DFT (PBE) run on In2Sc3N5 (C2/m) finished: volume = 12 Å³ per atom
DFT (PBEsol) run on SnPtTe4, sheet, +1.2% biaxial strain in its plane finished: electron affinity = 4.8 eV
DFT (r2SCAN) run on GaIn2P3 (Imm2) finished: lowest optical phonon at the zone centre (negative if imaginary) = 71.08 cm⁻¹
revPBE run on PdBeF6 (R-3), (0001) in-plane biaxial strain of -1.2% (remark: doubtful) finished: electron effective mass = 3.46 electron masses
rev-vdW-DF2 run on Mn2AsCl (P4mm), -1.2% biaxial strain in the (001) plane (remark: doubtful) finished: density of states within about 0.4 eV of the Fermi level = 0.404 states/eV per atom
DFT (PBEsol) run on alpha-V2O5 (Pmmn) finished: hole mass (harmonic mean over directions) = 2.931 m_e
DFT (LDA) run on TaZr3Hf2N6 (P3m1), -4.5% (0001) biaxial strain, out-of-plane dimension fixed finished: density of states within about 0.4 eV of the Fermi level = 0.294 states/eV per atom
PBE+D3(BJ) run on Sn4S5Se3 (P3m1) finished: density of states within about 0.4 eV of the Fermi level = 0.387 states/eV per atom
Stillinger-Weber (force field) run on ZnHg3Se2TeS (Pm), (001) in-plane biaxial strain of -1% finished: energy relative to the unstrained cell = 1.615 meV/atom, mean in-plane stress, positive in tension = -0.963 GPa
DFT (PBEsol) run on GaAlIn2As4 (P3m1), external pressure of 3 GPa finished: lattice constant a = 4.085 Å, lattice constant c = 13.49 Å, density = 5.335 g/cm³, mean distance to the nearest neighbour = 2.471 Å, shortest distance from As to its first shell of neighbours = 2.426 Å, longest distance from As to its first shell of neighbours = 2.594 Å
SevenNet-l3i5 (machine-learned potential) run on Al2PAs (R3m) finished: shear modulus (Hill average) = 35.63 GPa, Young's modulus (Hill average) = 92.69 GPa, elastic constant C11 = 137.1 GPa, elastic constant C12 = 56.75 GPa, elastic constant C13 = 43.52 GPa, elastic constant C33 = 136.1 GPa
PBE0 run on TiHf2GeO8 (Cm) finished: calculated band gap = 5.4 eV
DFT (PBE) run on Sn2ZrTiO6 (I4mm) (remark: doubtful: it includes the strain energy of another functional's geometry) finished: formation energy = -2.3 eV per atom
DFT (PBE) run on GaYN2 (P-6m2) finished: volume = 15 Å³ per atom
RPBE run on ZnS (P3m1) finished: calculated band gap = 2.7 eV; vs expt.: ZnS (phase not stated): band gap 3.7 eV (0 K)
optB88-vdW run on Ru2LaNaO6 (Imm2) (remark: doubtful: it includes the strain energy of another functional's geometry) finished: formation energy = -2.0 eV per atom